We ran DFT (r2SCAN) on interstitial H near the a-HfO₂/a-SiO₂ interface (d = 3.4 Å from interface 1 into a-SiO₂, bonding: 1 O (q = +1), 1 Si (q = -1)) (remark: one site in one model; shallow levels aren't counted) and found that its equilibrium trap charge state with E_F at E_v of a-HfO₂ is 1 e and its equilibrium defect charge in the n-type limit, E_F = E_C of amorphous HfO₂ is -1 e.

We ran hybrid DFT (HSE06) on interstitial O near the interface of amorphous HfO2 on amorphous Al2O3 (0.9 Å into the amorphous Al2O3 from interface 2, bonded to 2 O at charge +2, bonded to 2 Al + 2 Hf at charge -2) (remark: one site in one model; shallow levels aren't counted; the defect moves or rebonds away from this site; its depth differs with its charge) and found that its equilibrium trap charge state with E_F at E_v of a-HfO₂ is 2 e and its equilibrium defect charge in the n-type limit, E_F = E_C of amorphous HfO₂ is -2 e.